DFT results

Q: What does r2SCAN+D3(BJ) give for C3BrN (space group P21/m, #11) (remark: doubtful: it relaxed to a cell whose proportions differ from the given one's by over 8%)?
A: The effective mass of electrons is 1.01 mₑ.

Q: What does DFT-r2SCAN give for AlPbO3 (space group P-31m) (remark: without LO-TO splitting)?
A: The maximum zone-center phonon frequency (no LO-TO splitting) is 687 1/cm.

Task: estimate the DFT (LDA) result for LaNi2Si2 (space group I4/mmm, #139) (fixed ScNi2Si2 cell) (remark: doubtful: the average over energy may be far from the value at the Fermi level itself, and can even change the other way).
Answer: density of states N(E) averaged over approximately EF ± 0.2 eV 0.844 states/eV per atom

Task: estimate the MACE-MPA-0 (machine-learned potential) result for Cd4S2SeTe (space group Cm, #8).
Answer: formation energy per atom -0.6 eV per atom

Q: What does DFT-PBEsol give for Zr3GeO8 (space group I-42m, #121) (shear strain of +0.75% between the [001] and [110] directions)?
A: The static k value is 24.

Task: estimate the DFT-r2SCAN result for SrAg6F8 (space group R-3, #148) (uniaxial [1-100] strain of -1.5%) (remark: doubtful: the cell may not be fully relaxed).
Answer: static k value 10

Task: estimate the DFT-r2SCAN result for AgSbO3 (space group C2/m).
Answer: formation energy per atom -1.1 eV per atom

Q: What does LC-ωPBE give for Ga4PAs2Sb (space group I-4, #82)?
A: The Debye temperature (elastic) is 377.6 K.

Q: What does DFT-r2SCAN give for NaInSnF6 (space group P312, #149)?
A: The calculated density is 3.789 g cm⁻³, the average nearest-neighbor distance is 2.102 angstrom, the unit-cell edge length a is 5.800 angstrom and the average nearest-neighbor distance at the 6-coordinate Sn site is 1.981 angstrom.

Task: estimate the rVV10 result for 1T-HfS2 (space group P-3m1) (remark: doubtful: two programs disagree under rVV10).
Answer: c-axis phonon thermal conductivity κph at T = 300 K 2.810 W/(m·K)

Task: estimate the rVV10 result for HfSnS4 (space group P3m1, #156) (uniaxial [1-100] strain of +4.5%).
Answer: wavenumber of the lowest-lying optical phonon at the Brillouin zone centre (negative if imaginary) 21.09 1/cm

Q: What does SevenNet-l3i5+D3(BJ) (machine-learned potential) give for RbAgTiF6 (space group P312)?
A: The Voigt–Reuss–Hill shear modulus is 7.61 GPa, the polycrystalline Young's modulus (Hill) is 20.49 GPa, the c11 is 47.36 GPa, the c12 is 34.55 GPa, the c13 is 16.07 GPa and the c33 is 17.13 GPa.